With LDA (VWN), we obtain for a sheet of MnTe2 (P-3m1) (2 layers) a density of states within about 0.2 eV of the Fermi level of 0.684 states/eV per atom, a spin polarisation near the Fermi level of -8.95 % and a largest spin moment on one atom of 3.068 μB. Calculations on a (10-10)-oriented surface of In6N3PAs2 (P31m) (5.8 Å film) with DFT-r2SCAN yield a surface energy of 0.51 J/m².